MACE-MPA-0 (machine-learned potential) run on MgZnSi2O6 (P3m1) finished: elastic stiffness constant C11 = 74.13 GPa, elastic stiffness constant C12 = 302.1 GPa, elastic stiffness constant C13 = 111.5 GPa, elastic stiffness constant C33 = 375.9 GPa, elastic stiffness constant C44 = 66.08 GPa
AM05 run on Ni2Au2In3Sn (Pmm2, #25) finished: calculated bandgap = 0.00 eV
SevenNet-l3i5 (machine-learned potential) run on W2CoNi2Si4 (P3m1) (remark: doubtful: it relaxed to a cell whose proportions differ from the given one's by over 8%) finished: formation energy per atom = -0.15 eV per atom
r²SCAN run on CaCu2Al (R-3m, #166) finished: average volume per atom = 19.3 Å3/atom
SevenNet-0 (machine-learned potential) run on Zn3Sn3Se4Te2 (C2/m, #12) finished: average volume per atom = 25.9 Å3/atom
PBE0-1/3 run on Ga2Se3 (Pnma), on the lattice of Sb2Se3 finished: calculated smallest direct gap = 2.845 eV, median photon energy of the optical transitions = 6.701 eV; vs lab value: unstrained Ga2Se3 (α, sphalerite, F-43m): smallest direct gap 2.1 eV
vdW-DF-cx run on CuInSn2O6 (R3), +2% uniaxial strain along [11-20], other dimensions held (remark: doubtful: the average over energy may be far from the value at the Fermi level itself, and can even change the other way) finished: near-Fermi-level density of states (DOS, window half-width ≈ 0.2 eV) = 0.715 states/eV per atom
HSE run on InBi (P4/nmm), -1.2% biaxial strain in the (100) plane (remark: doubtful) finished: near-Fermi-level density of states (DOS, window half-width ≈ 0.2 eV) = 0.116 states/eV per atom
PBEsol0 run on ordered Mg0.4Cd0.6S0.6Se0.4 (Imm2, #44) finished: calculated bandgap = 2.90 eV
PET-OMat-S+D3(BJ) (machine-learned potential) run on phosphorus oxybromide (Aem2, #39) finished: lowest zone-center optical phonon frequency (negative if imaginary) = 14.90 cm⁻¹
HSE run on Lu5BiSe4 (Immm, #71) finished: near-Fermi-level density of states (DOS, window half-width ≈ 0.2 eV) = 0.381 states/eV per atom
PET-OMAD-S (machine-learned potential) run on In8N3As4Bi (P3m1) finished: K0 = 61 GPa
GGA-PBEsol run on Hf2Mn3Fe (R-3m, #166), +2.25% (10-10) biaxial strain, out-of-plane dimension fixed (remark: doubtful: the average over energy may be far from the value at the Fermi level itself, and can even change the other way) finished: near-Fermi-level density of states (DOS, window half-width ≈ 0.2 eV) = 0.948 states/eV per atom
rMS-RPBEl run on CoNiGe2Si2 (R3m, #160), +2% isotropic strain within the (0001) plane finished: near-Fermi-level density of states (DOS, window half-width ≈ 0.2 eV) = 0.221 states/eV per atom
r²SCAN run on Ge2Pb9C5 (R3m, #160) finished: average volume per atom = 22.4 Å3/atom
r²SCAN run on CaCuFeGe2 (I-4m2, #119), +2.4% (001) biaxial strain, out-of-plane dimension fixed (remark: not the ground state) finished: calculated bandgap = 0.00 eV